| formula | space group | system | theory | remark | surface energy σ [J m⁻²] |
|---|---|---|---|---|---|
| Ca3IrSn3 | C2/m | (001) surface, 14.3 Å film | HSE06 hybrid DFT | doubtful: it includes the strain energy of another functional's geometry | 0.75 |